DFT results

LDA predicts that Pt1 S3 Sn1 Te1 (P3m1, trigonal) (remark: doubtful: it includes the strain energy of another functional's geometry) has a formation energy of -0.3 eV/atom.
MS1 gives LaPtSn2Si (I4mm) a formation energy of -0.7 eV/atom.
PBEsol gives Ga4AlBSb6 (P3m1) a formation energy of 0.1 eV/atom.
r2SCAN gives La3Si2N3O4 (I-4m2) a formation energy of -2.4 eV/atom.